First-principles data

## amorphous indium gallium zinc oxide with an atomic ratio of In:Ga:Zn = 1:4:1, O atom (bonded to 1 In and 2 Ga; 3.38 Å from the defect) at interstitial H (charge -1; as H on metal; nearest metals Ga at 1.6 Å, Ga at 2.2 Å, Ga at 3.2 Å, Ga at 3.3 Å and In at 3.4 Å)
HSE06 on r2SCAN geometries results
remark: such values missed their lab check; a learned potential made the glass; usually not the lowest form at this charge; includes a lasting rearrangement of the glass
¹⁷O C_Q: 5.70 MHz

## SiH2I adsorbed on Si-terminated NbSi2(10-12)
rev-vdW-DF2 results
remark: this method missed its lab check; a bond is so stretched that an adsorbate may be little more than its pieces
formation energy referenced to gas-phase SiH4, HI and H2: -2.04 eV

## diiridium phosphide (Fm-3m)
DFT-PBEsol results
remark: the lattice has imaginary phonons at 295 K in one or more functionals
lattice parameter along the a axis: 5.533 Å
observed: a = 5.54 Å (anti-fluorite, 298 K)

## CH3NCH2 adsorbed on the Al/Ir-terminated IrAl(110) surface
RPBE//rev-vdW-DF2 results
remark: the same calculation in rev-vdW-DF2 missed its lab check
surface binding energy of the adsorbate, Eb (negative if bound): -0.65 eV
formation energy referenced to gas-phase CH4, NH3 and H2: 2.67 eV

## molybdenum monophosphide (P-6m2), freestanding (10-10) thin film (t = 0.84 nm), thickness: 6 atomic layers, termination: asymmetric (P on top), adsorbate: N (ordered, top side only), coverage: 9.7 atoms/nm²
DFT-r2SCAN results
remark: this method missed its lab check on elements' work functions; the adsorbed layer is unstable against desorbing as molecules
electron work function W, mean of the top and bottom sides: 4.64 eV

## gaseous Ru(allyl)I(CO), name: (allyl)(carbonyl)iodoruthenium
binary-encounter-Bethe (BEB) theory on Hartree-Fock orbitals with an ωB97M-V threshold results
remark: not checked against measurements; Hartree-Fock's electronic state may differ from DFT's
total cross section for ionization by electron impact at 10 eV: 0.650 Å²
total cross section for ionization by electron impact at 12 eV: 2.01 Å²
total cross section for ionization by electron impact at 15 eV: 4.51 Å²
total cross section for ionization by electron impact at 20 eV: 8.42 Å²
total cross section for ionization by electron impact at 30 eV: 14.2 Å²
total cross section for ionization by electron impact at 50 eV: 18.7 Å²

## Mn segregant at the Ti-terminated Rh(111)/TiN(111) coincidence interface, A = 1.00 nm² per solute, coincidence lattice of 16:13 surface meshes, azimuthal rotation 13.9°, TiN strained by -0.4% and -0.4%
RPBE results
remark: not checked against measurements; an idealized interface, with no sites tried inside the TiN
segregation energy at the preferred site with respect to the substitutional position in bulk Rh (negative = exothermic): -0.01 eV

## gaseous Co(EtCp)H, name: (ethylcyclopentadienyl)hydridocobalt
B2GP-PLYP-D3(BJ)//ωB97X-D3(BJ) results
remark: the doublet is spin-contaminated, so the true gap may differ much
doublet–quartet electronic energy gap (ED − EQ): 0.80 eV

## short-circuited Pt(111)/Pca2_1-Hf0.5Zr0.5O2(001)/Pt(111) heterostructure, 8 cation planes thick, ordered alloy, fcc Pt strained to fit the film, abrupt single-domain model, polarization counted from cubic fluorite, polarized from bottom to top, with one O moved from the film's outermost layer into the electrode at the bottom interface, one per 53 Å², neutral cell
r2SCAN+rVV10 results
remark: not checked against measurements; the electrode is strained by up to 5.7%; an electrode reconstructed
number of electrons donated by the defect to the bottom electrode's own atoms (Bader analysis): 0.07
defect-induced Bader electron gain of the top electrode's own atoms: 0.02
Bader charge of the moved O: -0.80 e
depth of the moved O past the electrode's first metal plane: 1.85 Å

## β-Si3N4(0001) with 6.0 NH2 and 6.0 NH per nm², reaction N-H* + SiH(NMe2)3 → N-Si(NMe2)3* + H2 (first ligand exchange), 1.50 nm² cell
RPBE//r2SCAN+rVV10 results
remark: not checked against measurements; includes a rearrangement after desorption
E_des of the gaseous product: -0.84 eV

## the gas-phase dissociation SiCl3(NH2)⁺ → SiCl2(NH2) + Cl⁺
ωB97M-V//ωB97X-D3(BJ) results
remark: not checked against measurements
dissociation energy (T = 0 K): 7.79 eV

## indium gallium zinc oxide (P2/m), vacancy–H complex (V_Zn–H_i), no cation disorder, net spin moment per supercell 1 μB in charge state +2 and 0 μB in charge state +1
DFT-HSE06 results
remark: such values missed their lab check
emission bandwidth at 0 K for electron capture by a center of charge +2: 0.51 eV

## amorphous oxide of In and Zn in the atomic ratio 1:3, O atom (bonded to 1 In and 3 Zn; 3.77 Å from the defect) at an O vacancy holding one H (charge -1; as H on metal; the missing O was bonded to 1 In and 3 Zn; nearest metals Zn at 1.5 Å, Zn at 1.8 Å, In at 2.0 Å, Zn at 2.5 Å and Zn at 3.1 Å)
HSE06 on r2SCAN geometries results
remark: such values missed their lab check; a learned potential made the glass; it may ionize in a larger cell; metals trap two of the electrons, and in HSE06 such forms are almost never as stable as charge +1
¹⁷O C_Q: 5.64 MHz

## Si(OEt)4 adsorbed on Ge(100)-(2×1), with one H on each dimer atom, coverage 0.78 per nm², intact
rev-vdW-DF2//r2SCAN+rVV10 results
remark: not checked against measurements
adsorption energy, negative when adsorption is favourable: -0.51 eV

## 4H-carborundum (P63mc), F–N complex (F_C–N_C), 4H polytype, charge +1, spin 1/2, on the hexagonal site of C and the quasi-cubic site of C, about C1 symmetry, nucleus: N with 4 Si at 1.83 to 1.94 Å, part of the defect, 3.95 Å from the atom with the most spin
DFT-HSE06 results
remark: this charge is never the stable one
a_iso(¹⁴N): 0.11 MHz
¹⁴N dipolar HFCC A_dip (A∥ = A_iso + 2A_dip): 0.09 MHz
¹⁴N quadrupole coupling constant e²qQ/h: -1.10 MHz
quadrupolar asymmetry parameter ηQ: 0.62
Voronoi spin population of the atom: 0.002 electrons
p contribution to the site's PAW-sphere spin magnetisation: 0.001 electrons

## clean (-111) face of HfO2 in the monoclinic phase, C atom (in C4F5; bonded to 2 C) of reacted hexafluorobutadiene (split into C4F5 (on Hf and O) and F (on Hf)), 0.76 nm⁻² coverage
HSE06 ΔSCF on r2SCAN+rVV10 geometries results
remark: its lab check passed, but had no case like this; other products may be lower
EB(C 1s) (adsorbate-free surface E_vac = 0, calibrated to one experimental line): 290.56 eV